Calculated properties

[r²SCAN] Ni31Si12 [P321], interstitial O: binding energy of one added O atom = 0.17 eV, volume that one added O atom takes up = 9.9 Å³, change of the cell's net moment with one O atom added = 0.00 μB
[r²SCAN] monoclinic TaTi5C3 [C2/m], point defect O_i: binding energy of one added O atom = 4.85 eV, volume that one added O atom takes up = 0.7 Å³, change of the cell's net moment with one O atom added = 0.00 μB
[r²SCAN] γ-Ca2SiO4 [Pnma], interstitial O: binding energy of one added O atom = -1.16 eV, volume that one added O atom takes up = 7.4 Å³, change of the cell's net moment with one O atom added = 0.00 μB
[r²SCAN] Zr3Al [Pm-3m], interstitial O: binding energy of one added O atom = 4.96 eV, volume that one added O atom takes up = 5.9 Å³, change of the cell's net moment with one O atom added = 0.00 μB
[r²SCAN+rVV10] monoclinic Sn2AgSb3 [Cc], point defect O_i: binding energy of one added O atom = 1.60 eV, volume that one added O atom takes up = 9.8 Å³, change of the cell's net moment with one O atom added = 0.00 μB
[r²SCAN+rVV10] TlTb5Te4 [I4/m], interstitial O (remark: 4f moments left out): binding energy of one added O atom = 4.18 eV, volume that one added O atom takes up = 13.1 Å³, change of the cell's net moment with one O atom added = 0.00 μB
[r²SCAN] antiperovskite InSc3N, point defect O_i: binding energy of one added O atom = 3.84 eV, volume that one added O atom takes up = 5.1 Å³, change of the cell's net moment with one O atom added = 0.00 μB
[r²SCAN] monoclinic Pd16B3 [C2/c], point defect O_i: binding energy of one added O atom = -0.84 eV, volume that one added O atom takes up = 13.5 Å³, change of the cell's net moment with one O atom added = 0.00 μB